First-principles data

DFT-r2SCAN predicts that hexagonal tungsten(VI) oxide [P63/mcm] has a shear modulus G of 76.9 GPa, a Young's modulus of elasticity of 196 GPa, a Poisson's ratio of 0.27, a ρ of 6.40 g/cc, a hydrostatic bulk modulus of 140 GPa and a Ranganathan–Ostoja-Starzewski anisotropy index of 1.2. In the lab, WO3 (P21/c) shows a density of 7.16 g/cm³ (specific gravity) and a bulk modulus of 27 GPa.
DFT-r2SCAN predicts that BaNi2Sn2 [C2/m] has a ρλ figure of merit along the worst transport axis of 22.1 ×10⁻¹⁶ Ω m².
DFT-r2SCAN predicts that ZrCu [P21/m] has a spectral width of the hyperbolic regime of 0.00 eV and an average interband ε₂ between 800 and 2500 nm of 49.
DFT-r2SCAN gives Ni2Ru4Pt3 [C2/m] a color coordinate L* of 90, a CIELAB a* (+ red, − green) of 0.00, a colour coordinate b* of 1 and a C* value in CIELAB color space of 1.
r2SCAN+rVV10 gives NbClF8 [Pcca] a CBM effective mass of 7.50 m0.
r2SCAN+rVV10 gives BaSrIrCu [R3m] (remark: metallic, and in good metals electrons carry most of the heat) a K/μ of 2.64, a P-wave velocity VP of 2.63 km s⁻¹, a shear wave velocity of 1.32 km s⁻¹, an average sound velocity of 1.48 km s⁻¹, a Debye temperature of 138 K and a minimum lattice thermal conductivity of 0.29 W/m-K.
r2SCAN+rVV10 gives Na4ThS4 [C2/m] a minimum sodium–sulfur bond distance d_min of 2.74 Å and a minimum thorium–sulfur bond distance d_min of 2.76 Å.
DFT-r2SCAN predicts that Li3PuAs2 [P-3m1] has a magnetic moment on the plutonium atom of 4.88 μ_B and a magnetic moment on the arsenic atom of -0.07 μ_B.
DFT-r2SCAN gives TiAgSn [P63/mmc] a bare conduction-electron plasma energy Ep of 2.04 eV, a first (lowest) plasmon energy of 13.79 eV, a percentage of solar radiation absorbed by an opaque slab of 47 %, a luminous transmittance of a 10 nm thick film of 27 % and an average interband ε₂ between 800 and 2500 nm of 34.
DFT-r2SCAN gives BiTa7O19 [P6322] an in-plane electron effective mass m*ab of 2.1 m0 and an electron effective mass along the c axis of 10 m0.
r2SCAN shifted to the HSE06 gap + spin-orbit coupling predicts that NaSbTe2 [R-3m] has an ordinary-ray index of refraction at a wavelength of 589 nm of 6.06 and a real part of the refractive index for E ∥ c at 589 nm of 4.52.
DFT-r2SCAN gives YAl5 [P6322] a formation energy of -0.27 eV atom⁻¹.